| crystal | space group | system | method | remark | result | experimental value |
|---|---|---|---|---|---|---|
| HfZrN2 | Pmmn | (100) surface, 9.4 Å film | DFT-PBE | - | work function 3.82 eV | - |
| CuPt-ordered InGaSb2 | R3m | (11-20) surface, 9.1 Å film | HSEsol | - | ionization energy 5.01 eV | - |
| L10 NiPd | P4/mmm | (110) surface, 5.7 Å film | DFT-PBEsol | - | density of states within about 0.2 eV of the Fermi level 1.747 states/eV per atom; spin polarisation near the Fermi level -65.92 %; largest spin moment on one atom 0.892 μB | - |
| CaIn2Si2 | P4mm | - | DFT (LDA) | - | energy of formation 0.06 eV/atom | - |
| GeSiO4 | C2221 | gallium-for-germanium substitution, 1 out of 4 | DFT-PBEsol | - | lattice constant a 7.148 Å; lattice constant b 7.170 Å; lattice constant c 6.989 Å; mean distance from the doped site to its 4 nearest neighbours 1.821 Å; change in volume per atom 2.079 % | - |
| Pt2SSe3 | P3m1 | - | PBE+D3(BJ) | - | density of states within about 0.4 eV of the Fermi level 0.227 states/eV per atom | - |
| AlBN2 | P3m1 | (11-20)-oriented surface, 7.1-Å-thick slab | WC | doubtful: it includes the strain energy of another functional's geometry | surface energy 1.25 J/m2 | - |
| LuNbO4 | P21 | - | DFT-PBE | doubtful | hole mass (harmonic mean over directions) 2.048 m_e | - |
| CuAuSn | I4/mmm | - | DFT-PBEsol | - | lattice constant a 4.083 Å; lattice constant c 12.82 Å; density 11.79 g/cm³; mean distance to the nearest neighbour 2.676 Å; shortest distance between two atoms 2.647 Å | - |
| LiCrSi2O6 | C2/c | neutral Si vacancy, 40-atom cell | DFT-r2SCAN | - | net spin moment of the cell 8 μB; largest spin moment on one atom 2.302 μB | - |
| Tl2VCS | P-6m2 | - | PET-OMat-S (machine-learned potential) | - | shear modulus (Hill average) 25.08 GPa; Young's modulus (Hill average) 66.26 GPa; elastic constant C11 116.4 GPa; elastic constant C12 65.52 GPa; elastic constant C13 19.24 GPa; elastic constant C33 119.7 GPa | - |
| SnGeO4 | Cmmm | neutral germanium-on-tin antisite defect, 24-atom supercell, elemental reference states | SevenNet-l3i5 (machine-learned potential) | - | defect formation energy 0.23 eV | - |
| SnPt2Se6 | C2/m | Br substituting for Se (next to 3 Pt), 1 in 18 | PBE+D3(BJ) | - | substitution energy 0.57 eV | - |
| InGa5PAs5 | P3m1 | silicon-for-arsenic substitution (site 4 of 5), 1 out of 15 | PBE+D3(BJ) | doubtful: it includes the strain energy of another functional's geometry | substitution energy 1.14 eV | - |
| Ru | - | (0001)-oriented surface, 8.5-Å-thick slab | PBE+SOC | - | density of states within about 0.2 eV of the Fermi level 1.202 states/eV per atom | - |
| MnHgTe2 | R3m | - | DFT-PBEsol | not the ground state | energy of formation -0.01 eV/atom | - |
| CrB4 | Immm | (110)-oriented surface, 4.9-Å-thick slab | DFT (LDA) | doubtful: it includes the strain energy of another functional's geometry | surface energy 2.86 J/m2 | - |
| NaCl-type BaO | - | (110)-oriented surface, 9.8-Å-thick slab | HSE06@PBE | - | calculated band gap 2.65 eV | bulk BaO (Fm-3m): band gap 3.9 eV |
| BaSr2CdGe4Si | Cm | - | PET-MAD-S 1.6 (machine-learned potential) | - | shear modulus (Hill average) 25.95 GPa; Young's modulus (Hill average) 65.38 GPa; highest zone-centre vibration of the computed cell 288.0 cm⁻¹; energy of mixing from Sr3CdGe4Si and Ba3CdGe4Si in the Cm structure 10.38 meV/atom | - |
| Sc4AlN5 | I4/mmm | - | DFT-PBEsol | - | energy of formation -1.88 eV/atom | - |
| KMnP | P4/nmm | (100)-oriented surface, 7.6-Å-thick slab | DFT-PBE | not the ground state | density of states within about 0.2 eV of the Fermi level 0.649 states/eV per atom; spin polarisation near the Fermi level -30.72 %; largest spin moment on one atom 2.779 μB | - |
| Li2ZnGe2O6 | P2 | - | RPBE | - | volume 15.3 Å³/atom | - |
| Si3CGe2 | I-4m2 | (100) surface, 3.6 Å film | DFT (LDA) | doubtful: it includes the strain energy of another functional's geometry | surface energy 1.01 J/m2 | - |
| CuNiSeTe | R3m | (11-20) surface, 3.7 Å film | BLYP | doubtful | density of states within about 0.2 eV of the Fermi level 0.595 states/eV per atom | - |
| WSeTe | P63mc | neutral Te interstitial, 24-atom cell, from the pure elements | LAK | doubtful: it includes the strain energy of another functional's geometry | defect formation energy 5.64 eV | - |
| Nb3B2 | P4/mbm | carbon-for-boron substitution, 1 out of 12 | DFT (LDA) | - | density of states within about 0.4 eV of the Fermi level 0.300 states/eV per atom | - |
| Co2ZrSi2 | I4/mmm | Ni substituting for Co, 1 in 10 | DFT-PBE | - | density of states within about 0.4 eV of the Fermi level 0.592 states/eV per atom | - |
| PbHfSi3O9 | P-6c2 | - | DFT-PBEsol | - | mean electron mass 1.59 m_e | - |
| In3P2As | P3m1 | (11-20)-oriented surface, 6.4-Å-thick slab | DFT (LDA) | - | electron affinity 4.70 eV | - |
| AgC | P63/mmc | - | DFT-PBEsol | - | density of states within about 0.4 eV of the Fermi level 0.309 states/eV per atom | - |
| TaNb2Si9C12 | P31m | - | DFT-PBE | - | density 4.597 g/cm³; mean distance to the nearest neighbour 1.926 Å; lattice constant a 5.474 Å; lattice constant c 10.63 Å; mean distance from Ta to its 4 nearest neighbours 2.074 Å; mean distance from Nb to its 4 nearest neighbours 2.082 Å | - |
| SnZnS2 | - | indium-for-tin substitution in a sheet, 11.1% In-doped | WC | doubtful | ionization energy 5.61 eV | - |